dhcp Al (P63/mmc) was studied in GGA-PBE, where its density of states within about 0.2 eV of the Fermi level equals 0.411 states/eV per atom and its mean Fermi velocity equals 13.03 10⁵ m/s.
Within DFT-LDA, a (100)-oriented ordered W₀.₆Mo₀.₄ surface (C2/m, no. 12) (t_film = 19.5 Å) is found to have a density of states within about 0.2 eV of the Fermi level of 0.696 states/eV per atom.
Within GGA-PBE, a two-dimensional structure of ordered MoSSe₀.₅Te₀.₅ (Pm, no. 6) (2L) (remark: doubtful) is found to have an electron affinity of 3.5 eV.
A two-dimensional structure of ordered In₀.₅Ga₀.₅Se (P3m1, no. 156) (2L) was studied in PBE+D3(BJ) (remark: doubtful), where its electron affinity equals 4.7 eV.
Within GGA-PBE, ordered Ga₀.₈Al₀.₂As₀.₄Sb₀.₆ (P1, no. 1) (remark: doubtful: the gap is so narrow that the bands may be crossed or inverted) is found to have a computed band gap of 0.0 eV.
Within GGA-PBEsol, a film, in (001) orientation, of Au₄Ag (approximately 7 Å thick, {110} in cubic notation) is found to have a computed band gap of 0.0 eV.
GaBBi2 (P3m1) was studied in r2SCAN meta-GGA, where its density of states within about 0.4 eV of the Fermi level equals 0.198 states/eV per atom.
Within GGA-PBEsol, a (100)-oriented TiNiGeSi surface (Pmn2₁, no. 31) (t_film = 7.6 Å) is found to have a mean distance to the nearest neighbour of 2.419 Å, a distance between the film's outermost nuclei of 6.187 Å and a shortest distance between two atoms of 2.321 Å.